We ran PBEsol on a neutral F vacancy (3-fold site) in cesium rubidium mercury fluoride CsRbHgF6 in P3m1, trigonal (27-atom simulation cell) (remark: doubtful: the cells may differ in a second way, such as a distortion that only some of them made, so their differences needn't come from the stated change) and found that its DOS within ~0.4 eV of E_F is 0.579 states/eV per atom.

When a neutral Ir vacancy (site 3 of 4) in intermetallic Sr3YIr8 in Cm, monoclinic (36-atom simulation cell) is calculated with r2SCAN, the DOS within ~0.4 eV of E_F is 0.730 states/eV per atom.

When a neutral Ag-on-Ru antisite defect (next to 2 Co, 4 Nb and 6 Ru) in intermetallic Nb3Ru5Co2Ag2 in Pm, monoclinic (24-atom simulation cell) is calculated with PBEsol, the DOS within ~0.4 eV of E_F is 0.821 states/eV per atom, the spin polarisation near the Fermi level is -5.15 %, the net spin magnetisation per cell is 1.222 μB and the maximum site-projected spin moment is 0.496 μB.

We ran SOGGA on intermetallic Y3Ni2AuIn3 in P31m, trigonal and found that its DOS within ~0.4 eV of E_F is 0.621 states/eV per atom.

We ran BLYP on δ′-NbN and found that its DOS within ~0.4 eV of E_F is 0.222 states/eV per atom.

When Au7Sb3 in P-1 is calculated with MGGAC, the DOS within ~0.4 eV of E_F is 0.345 states/eV per atom.

When ordered Ta0.75Nb0.25CoP in Pm, monoclinic is calculated with PBEsol, the DOS within ~0.4 eV of E_F is 0.678 states/eV per atom and the TaCoP–NbCoP mixing energy (Pnma endmembers as reference) is -1.356 meV/atom.

When intermetallic AgAu3Cu2Sn2 in Pm, monoclinic is calculated with BEEF-vdW, the DOS within ~0.4 eV of E_F is 0.330 states/eV per atom.

We ran optB88-vdW on a neutral Te vacancy (site 2 of 3) in Ti5Te8 in C2/m (26-atom cell) and found that its DOS within ~0.4 eV of E_F is 0.942 states/eV per atom.

We ran PBEsol on Zr7In in Fm-3m and found that its DOS within ~0.4 eV of E_F is 1.371 states/eV per atom.

When a neutral Mg-on-Ag antisite defect in intermetallic BaMg6Ag2 in P4/mmm, tetragonal (36-atom simulation cell) is calculated with HSE06, the DOS within ~0.4 eV of E_F is 0.439 states/eV per atom.

We ran r2SCAN on Mo-site Nb (site 1 of 3) in hafnium molybdenum nitride HfMoN2 in P312, trigonal (substitution level 1/9) and found that its DOS within ~0.4 eV of E_F is 0.306 states/eV per atom.